Computed values

r2SCAN predicts that Sc4RhZn3 in P4/mmm has a ħω_p (intraband, unscreened) of 4.71 eV, a minimum unscreened plasma energy over polarizations of 4.34 eV, an energy of the lowest plasmon mode of 13.14 eV, a plasmonic FOM (−Re ε/Im ε) at 633 nm of 0.11, a solar-weighted absorptance of an optically thick sample of 47 % and a daylight transmittance of a 10 nm film of 34 %.